Simulation summary

the gas-phase dissociative electron attachment e⁻ + Hf(OMe)4(NMe3) → Hf(OMe)3(NMe3) + OCH3⁻ was studied in B2GP-PLYP-D3(BJ)//ωB97X-D3(BJ) (remark: not checked against measurements), where its thermochemical threshold energy at 0 K equals 3.75 eV. Within r²SCAN-D4//ωB97X-D3(BJ), the gas-phase dissociative electron attachment e⁻ + ScCl2(NHtBu) → ScCl2⁻ + NHtBu (remark: not checked against measurements) is found to have a thermochemical threshold energy at 0 K of 2.68 eV. Within PBE0-D3(BJ)//ωB97X-D3(BJ), the gas-phase ion-pair formation e⁻ + Pt(OH)(Me-amd) → Pt(OH)⁻ + Me-amd⁺ (rearranged) + e⁻ (Me-amd: N,N'-dimethylacetamidinato) (remark: not checked against measurements) is found to have a thermochemical threshold energy at 0 K of 10.30 eV. Within ωB97M-V//ωB97X-D3(BJ), the gas-phase dissociative ionization e⁻ + AsMe2(OiPr) → AsMe2 + OiPr⁺ (rearranged) + 2 e⁻ (remark: not checked against measurements) is found to have a thermochemical threshold energy at 0 K of 8.67 eV. Within B2GP-PLYP-D3(BJ)//ωB97X-D3(BJ), the gas-phase ion-pair formation e⁻ + Co(CO)2(NO)(NMe3) → Co(CO)2(NMe3)⁺ + NO⁻ + e⁻ (remark: not checked against measurements) is found to have a thermochemical threshold energy at 0 K of 7.31 eV. Within CCSD(T)//ωB97X-D3(BJ), the gas-phase dissociative ionization e⁻ + SbCl3(NMe3) → SbCl2(NMe3) + Cl⁺ + 2 e⁻ (remark: not checked against measurements) is found to have a thermochemical threshold energy at 0 K of 16.40 eV. Within ωB97M-V//ωB97X-D3(BJ), the gas-phase dissociative ionization e⁻ + Mo(C2Me2)(CO)5 → Mo(C2Me2)(CO)4 + CO⁺ + 2 e⁻ (C2Me2: 2-butyne) (remark: not checked against measurements) is found to have a thermochemical threshold energy at 0 K of 15.05 eV. Within ωB97M-V//ωB97X-D3(BJ), the gas-phase dissociative ionization e⁻ + Mg(OiPr)2 → Mg(OiPr)⁺ (rearranged) + OiPr + 2 e⁻ (remark: not checked against measurements) is found to have a thermochemical threshold energy at 0 K of 11.15 eV. Within CCSD(T)//ωB97X-D3(BJ), the gas-phase dissociative ionization e⁻ + CuCl(PMe3) → CuCl + PMe3⁺ + 2 e⁻ (remark: not checked against measurements) is found to have a thermochemical threshold energy at 0 K of 10.30 eV. Within ωB97M-V//ωB97X-D3(BJ), the gas-phase dissociative electron attachment e⁻ + Fe(CO)3(thf) → Fe(CO)2(thf)⁻ + CO (thf: tetrahydrofuran) (remark: not checked against measurements; a ground state's spin is unsure; spin-contaminated) is found to have a thermochemical threshold energy at 0 K of 1.12 eV. Within PBE0-D3(BJ)//ωB97X-D3(BJ), the gas-phase dissociative ionization e⁻ + Hf(NHtBu)(OMe)3 → Hf(NHtBu)(OMe)2 + OCH3⁺ (rearranged) + 2 e⁻ (remark: not checked against measurements) is found to have a thermochemical threshold energy at 0 K of 12.28 eV. Within CCSD(T)//ωB97X-D3(BJ), the gas-phase dissociative electron attachment e⁻ + La(NH2)(NMe2)2 → La(NMe2)2⁻ + NH2 (remark: not checked against measurements) is found to have a thermochemical threshold energy at 0 K of 3.17 eV. the gas-phase dissociative electron attachment e⁻ + LaEt2(OH) → LaEt(OH) + C2H5⁻ was studied in B2GP-PLYP-D3(BJ)//ωB97X-D3(BJ) (remark: not checked against measurements), where its thermochemical threshold energy at 0 K equals 2.85 eV. Within ωB97M-V//ωB97X-D3(BJ), the gas-phase ion-pair formation e⁻ + Nb(O)H(OiPr)2 → NbO(OiPr)2⁺ + H⁻ + e⁻ (remark: not checked against measurements) is found to have a thermochemical threshold energy at 0 K of 9.30 eV. the gas-phase dissociative ionization e⁻ + Hf(NMe2)3 → Hf(NMe2)2 + NMe2⁺ (rearranged) + 2 e⁻ was studied in r²SCAN-D4//ωB97X-D3(BJ) (remark: not checked against measurements), where its thermochemical threshold energy at 0 K equals 9.91 eV. the gas-phase dissociative ionization e⁻ + InCl2(NMe2) → InCl2 + NMe2⁺ (rearranged) + 2 e⁻ was studied in ωB97M-V//ωB97X-D3(BJ) (remark: not checked against measurements), where its thermochemical threshold energy at 0 K equals 8.13 eV. the gas-phase dissociative ionization e⁻ + La(NEtMe)2(OH) → La(NEtMe)(OH)⁺ + NEtMe + 2 e⁻ was studied in ωB97M-V//ωB97X-D3(BJ) (remark: not checked against measurements), where its thermochemical threshold energy at 0 K equals 8.00 eV. Within PBE0-D3(BJ)//ωB97X-D3(BJ), the gas-phase dissociative electron attachment e⁻ + As(NHMe)3 → As(NHMe)2 + NHMe⁻ (remark: not checked against measurements) is found to have a thermochemical threshold energy at 0 K of 2.36 eV. the gas-phase dissociative electron attachment e⁻ + BCpMe2 → BMe2 + Cp⁻ was studied in PBE0-D3(BJ)//ωB97X-D3(BJ) (remark: not checked against measurements), where its thermochemical threshold energy at 0 K equals 1.80 eV. the gas-phase dissociative ionization e⁻ + BMe3(OMe2) → BMe3 + Me2O⁺ + 2 e⁻ was studied in ωB97M-V//ωB97X-D3(BJ) (remark: not checked against measurements), where its thermochemical threshold energy at 0 K equals 9.91 eV. the gas-phase dissociative ionization e⁻ + YCl2(NEt2) → YCl(NEt2) + Cl⁺ + 2 e⁻ was studied in PBE0-D3(BJ)//ωB97X-D3(BJ) (remark: not checked against measurements), where its thermochemical threshold energy at 0 K equals 18.27 eV. Within ωB97M-V//ωB97X-D3(BJ), the gas-phase dissociative electron attachment e⁻ + TiCl3(dmp) → TiCl2(dmp)⁻ + Cl (dmp: 3-dimethylaminopropyl) (remark: not checked against measurements) is found to have a thermochemical threshold energy at 0 K of 2.57 eV. Within CCSD(T)//ωB97X-D3(BJ), the gas-phase dissociative ionization e⁻ + BMe2(OCH2CF3) → BMe2 + OCH2CF3⁺ (rearranged) + 2 e⁻ (remark: not checked against measurements) is found to have a thermochemical threshold energy at 0 K of 13.77 eV. Within PBE0-D3(BJ)//ωB97X-D3(BJ), the gas-phase dissociative electron attachment e⁻ + Sc(NH2)(OEt)2 → Sc(OEt)2 + NH2⁻ (remark: not checked against measurements) is found to have a thermochemical threshold energy at 0 K of 3.55 eV.